KSbSn in #186 by hybrid DFT (HSE06) => calculated least direct gap 0.78 eV
rock-salt potassium fluoride, start: r²SCAN by G₀W₀@r2SCAN => least direct gap by G0W0 from r2SCAN 10.78 eV, excess of the least direct gap over the band gap by G0W0 from r2SCAN 0.00 eV [expt.: band gap 11.0 eV (rock-salt, approximate)]
B6Ni22Zn in #225 by DFT (PBEsol) => energy of formation -0.24 eV per atom
AuF3Fe2 in #119 by r2SCAN+U => spin polarisation of a current along its best direction 0.0 %, largest altermagnetic splitting 0.00 eV, mean altermagnetic splitting 0.000 eV, lead of the best altermagnetic order over the best other -19.0 meV per magnetic atom
Ag2Ge2U in #139 by DFT (PBE) => largest atomic moment 2.40 μB, magnetisation 0.00 T, size of the spin polarisation at Fermi level 0.0 %, lead of parallel spins over the best other order -34 meV per magnetic atom
ErCo2B2 in Fddd by DFT (PBE) (remark: 4f levels left out) => calculated band gap 0.00 eV
sodium bismuth titanate in #99 by DFT (r2SCAN) => energy of formation -2.65 eV per atom
BGaO8P2 in #82 by DFT (r2SCAN) => net moment 0.00 μB per atom
CsCo2F7 in Pmma by r2SCAN+U => net moment 0.00 μB per atom
Ag3Ni2F7 in C2/m by r2SCAN+U => volume 14.0 Å³ per atom
titanium nitride fluoride in #109 by hybrid DFT (HSE06) => net moment 0.00 μB per atom
AgO3Rh in #204 by DFT (PBE) => density 7.69 g/cm³, energy above competing phases 120 meV/atom, cohesive energy 3.92 eV/atom, states at Fermi level 0.62 per eV per atom